Computed values

scalar-relativistic r2SCAN run on an isolated pair of neutral Ru and Au atoms, lowest electronic state found finished: energy of the next electron configuration found above the lowest (0.4 Å apart) = 0.16 eV, energy of the next electron configuration found above the lowest (0.45 Å apart) = 0.18 eV, energy of the next electron configuration found above the lowest (0.5 Å apart) = 0.57 eV, energy of the next electron configuration found above the lowest (0.6 Å apart) = 0.04 eV, energy of the next electron configuration found above the lowest (0.7 Å apart) = 0.17 eV, energy of the next electron configuration found above the lowest (0.8 Å apart) = 0.50 eV
scalar-relativistic r2SCAN run on an isolated pair of neutral Xe and Ta atoms, lowest electronic state found finished: energy of the next electron configuration found above the lowest (0.45 Å apart) = 0.84 eV, energy of the next electron configuration found above the lowest (0.5 Å apart) = 0.86 eV, energy of the next electron configuration found above the lowest (0.7 Å apart) = 0.47 eV, energy of the next electron configuration found above the lowest (0.8 Å apart) = 0.76 eV, energy of the next electron configuration found above the lowest (0.9 Å apart) = 0.34 eV, energy of the next electron configuration found above the lowest (1 Å apart) = 0.55 eV
scalar-relativistic r2SCAN run on isolated Al⁰–Cd⁰ atom pair, lowest electronic state found finished: energy of the next electron configuration found above the lowest (2.6 Å apart) = 0.60 eV
scalar-relativistic r2SCAN run on isolated V⁰–Cu⁰ atom pair, lowest electronic state found finished: energy of the next electron configuration found above the lowest (1 Å apart) = 0.74 eV, energy of the next electron configuration found above the lowest (1.1 Å apart) = 0.67 eV, energy of the next electron configuration found above the lowest (1.2 Å apart) = 0.62 eV, energy of the next electron configuration found above the lowest (1.3 Å apart) = 0.55 eV, energy of the next electron configuration found above the lowest (1.4 Å apart) = 0.44 eV, energy of the next electron configuration found above the lowest (1.5 Å apart) = 0.29 eV
scalar-relativistic r2SCAN run on isolated Li⁰–Pt⁰ atom pair, lowest electronic state found finished: energy of the next electron configuration found above the lowest (1.5 Å apart) = 0.44 eV, energy of the next electron configuration found above the lowest (1.6 Å apart) = 0.06 eV, energy of the next electron configuration found above the lowest (1.8 Å apart) = 0.32 eV
scalar-relativistic r2SCAN run on an isolated pair of neutral H and P atoms, lowest electronic state found finished: energy of the next electron configuration found above the lowest (0.25 Å apart) = 0.80 eV, energy of the next electron configuration found above the lowest (0.3 Å apart) = 0.93 eV
scalar-relativistic r2SCAN run on isolated He⁰–W⁰ atom pair, lowest electronic state found finished: energy of the next electron configuration found above the lowest (0.8 Å apart) = 0.07 eV, energy of the next electron configuration found above the lowest (0.9 Å apart) = 0.03 eV, energy of the next electron configuration found above the lowest (1 Å apart) = 0.14 eV, energy of the next electron configuration found above the lowest (1.1 Å apart) = 0.47 eV, energy of the next electron configuration found above the lowest (1.2 Å apart) = 0.57 eV, energy of the next electron configuration found above the lowest (1.3 Å apart) = 0.62 eV
scalar-relativistic r2SCAN run on isolated Mg⁰–Mn⁰ atom pair, lowest electronic state found finished: energy of the next electron configuration found above the lowest (0.9 Å apart) = 0.19 eV, energy of the next electron configuration found above the lowest (1 Å apart) = 0.02 eV, energy of the next electron configuration found above the lowest (1.1 Å apart) = 0.04 eV, energy of the next electron configuration found above the lowest (1.2 Å apart) = 0.43 eV, energy of the next electron configuration found above the lowest (1.3 Å apart) = 0.92 eV, energy of the next electron configuration found above the lowest (1.4 Å apart) = 0.82 eV
scalar-relativistic r2SCAN run on isolated B⁰–Pb⁰ atom pair, lowest electronic state found finished: energy of the next electron configuration found above the lowest (1.6 Å apart) = 0.67 eV, energy of the next electron configuration found above the lowest (1.8 Å apart) = 0.17 eV, energy of the next electron configuration found above the lowest (2 Å apart) = 0.75 eV
scalar-relativistic r2SCAN run on an isolated pair of neutral Xe and Lu atoms, lowest electronic state found finished: energy of the next electron configuration found above the lowest (2.6 Å apart) = 0.13 eV, energy of the next electron configuration found above the lowest (2.8 Å apart) = 0.14 eV, energy of the next electron configuration found above the lowest (3 Å apart) = 0.13 eV, energy of the next electron configuration found above the lowest (3.25 Å apart) = 0.11 eV, energy of the next electron configuration found above the lowest (3.5 Å apart) = 0.09 eV, energy of the next electron configuration found above the lowest (3.75 Å apart) = 0.07 eV
scalar-relativistic r2SCAN run on isolated Nb⁰–Lu⁰ atom pair, lowest electronic state found finished: energy of the next electron configuration found above the lowest (0.8 Å apart) = 0.16 eV, energy of the next electron configuration found above the lowest (0.9 Å apart) = 0.76 eV, energy of the next electron configuration found above the lowest (1 Å apart) = 0.94 eV, energy of the next electron configuration found above the lowest (1.1 Å apart) = 0.97 eV, energy of the next electron configuration found above the lowest (1.2 Å apart) = 0.57 eV, energy of the next electron configuration found above the lowest (1.3 Å apart) = 0.01 eV
scalar-relativistic r2SCAN run on isolated Co⁰–La⁰ atom pair, lowest electronic state found finished: energy of the next electron configuration found above the lowest (0.3 Å apart) = 0.20 eV, energy of the next electron configuration found above the lowest (0.45 Å apart) = 0.85 eV, energy of the next electron configuration found above the lowest (0.5 Å apart) = 0.61 eV, energy of the next electron configuration found above the lowest (0.6 Å apart) = 0.54 eV, energy of the next electron configuration found above the lowest (0.7 Å apart) = 0.04 eV, energy of the next electron configuration found above the lowest (0.8 Å apart) = 0.30 eV
scalar-relativistic r2SCAN run on isolated Be⁰–Al⁰ atom pair, lowest electronic state found finished: energy of the next electron configuration found above the lowest (1.2 Å apart) = 0.70 eV, energy of the next electron configuration found above the lowest (1.8 Å apart) = 0.34 eV, energy of the next electron configuration found above the lowest (2 Å apart) = 0.17 eV, energy of the next electron configuration found above the lowest (2.2 Å apart) = 0.58 eV
scalar-relativistic r2SCAN run on isolated Ir⁰–Pb⁰ atom pair, lowest electronic state found finished: energy of the next electron configuration found above the lowest (0.45 Å apart) = 0.81 eV, energy of the next electron configuration found above the lowest (0.5 Å apart) = 0.35 eV, energy of the next electron configuration found above the lowest (0.6 Å apart) = 0.64 eV, energy of the next electron configuration found above the lowest (1 Å apart) = 0.77 eV, energy of the next electron configuration found above the lowest (1.1 Å apart) = 0.42 eV, energy of the next electron configuration found above the lowest (1.2 Å apart) = 0.74 eV
scalar-relativistic r2SCAN run on isolated P⁰–K⁰ atom pair, lowest electronic state found finished: energy of the next electron configuration found above the lowest (2 Å apart) = 0.12 eV, energy of the next electron configuration found above the lowest (2.2 Å apart) = 0.72 eV, energy of the next electron configuration found above the lowest (2.4 Å apart) = 0.32 eV, energy of the next electron configuration found above the lowest (2.6 Å apart) = 0.01 eV
scalar-relativistic r2SCAN run on an isolated pair of neutral As and Rh atoms, lowest electronic state found finished: energy of the next electron configuration found above the lowest (1 Å apart) = 0.72 eV, energy of the next electron configuration found above the lowest (1.1 Å apart) = 0.03 eV, energy of the next electron configuration found above the lowest (1.2 Å apart) = 0.37 eV, energy of the next electron configuration found above the lowest (1.3 Å apart) = 0.05 eV, energy of the next electron configuration found above the lowest (1.4 Å apart) = 0.30 eV, energy of the next electron configuration found above the lowest (1.5 Å apart) = 0.42 eV
scalar-relativistic r2SCAN run on isolated K⁰–Ta⁰ atom pair, lowest electronic state found finished: energy of the next electron configuration found above the lowest (0.3 Å apart) = 0.62 eV, energy of the next electron configuration found above the lowest (0.35 Å apart) = 0.41 eV, energy of the next electron configuration found above the lowest (0.5 Å apart) = 0.98 eV, energy of the next electron configuration found above the lowest (0.6 Å apart) = 0.47 eV, energy of the next electron configuration found above the lowest (0.7 Å apart) = 0.27 eV, energy of the next electron configuration found above the lowest (0.8 Å apart) = 0.92 eV
scalar-relativistic r2SCAN run on an isolated pair of neutral Zn and Ga atoms, lowest electronic state found finished: energy of the next electron configuration found above the lowest (1.2 Å apart) = 0.86 eV, energy of the next electron configuration found above the lowest (1.3 Å apart) = 0.49 eV, energy of the next electron configuration found above the lowest (1.4 Å apart) = 0.16 eV, energy of the next electron configuration found above the lowest (1.5 Å apart) = 0.14 eV, energy of the next electron configuration found above the lowest (1.6 Å apart) = 0.41 eV, energy of the next electron configuration found above the lowest (1.8 Å apart) = 0.91 eV
scalar-relativistic r2SCAN run on isolated Al⁰–La⁰ atom pair, lowest electronic state found finished: energy of the next electron configuration found above the lowest (1.8 Å apart) = 0.85 eV, energy of the next electron configuration found above the lowest (2 Å apart) = 0.52 eV, energy of the next electron configuration found above the lowest (2.2 Å apart) = 0.25 eV, energy of the next electron configuration found above the lowest (2.4 Å apart) = 0.04 eV
scalar-relativistic r2SCAN run on isolated S⁰–Br⁰ atom pair, lowest electronic state found finished: energy of the next electron configuration found above the lowest (0.7 Å apart) = 0.60 eV, energy of the next electron configuration found above the lowest (0.8 Å apart) = 0.43 eV, energy of the next electron configuration found above the lowest (0.9 Å apart) = 0.74 eV
scalar-relativistic r2SCAN run on isolated Ag⁰–Ir⁰ atom pair, lowest electronic state found finished: energy of the next electron configuration found above the lowest (1.6 Å apart) = 0.23 eV, energy of the next electron configuration found above the lowest (1.8 Å apart) = 0.04 eV, energy of the next electron configuration found above the lowest (2 Å apart) = 0.12 eV, energy of the next electron configuration found above the lowest (2.2 Å apart) = 0.09 eV, energy of the next electron configuration found above the lowest (2.4 Å apart) = 0.06 eV
scalar-relativistic r2SCAN run on an isolated pair of neutral V and Hg atoms, lowest electronic state found finished: energy of the next electron configuration found above the lowest (0.3 Å apart) = 0.17 eV, energy of the next electron configuration found above the lowest (0.35 Å apart) = 0.80 eV, energy of the next electron configuration found above the lowest (0.4 Å apart) = 0.16 eV, energy of the next electron configuration found above the lowest (0.45 Å apart) = 0.48 eV, energy of the next electron configuration found above the lowest (0.5 Å apart) = 0.39 eV, energy of the next electron configuration found above the lowest (0.6 Å apart) = 0.12 eV
scalar-relativistic r2SCAN run on an isolated pair of neutral Xe and Ba atoms, lowest electronic state found finished: energy of the next electron configuration found above the lowest (2.2 Å apart) = 0.47 eV, energy of the next electron configuration found above the lowest (2.4 Å apart) = 0.47 eV, energy of the next electron configuration found above the lowest (2.6 Å apart) = 0.45 eV, energy of the next electron configuration found above the lowest (2.8 Å apart) = 0.43 eV, energy of the next electron configuration found above the lowest (3 Å apart) = 0.41 eV, energy of the next electron configuration found above the lowest (3.25 Å apart) = 0.40 eV
scalar-relativistic r2SCAN run on an isolated pair of neutral Ti and Pd atoms, lowest electronic state found finished: energy of the next electron configuration found above the lowest (1.8 Å apart) = 0.30 eV, energy of the next electron configuration found above the lowest (2 Å apart) = 0.06 eV